DFT results

NiAs-type MnSe, transition: Néel | r2SCAN fit to orders, mean field | mean-field Néel temperature by the fit to orders: 618 K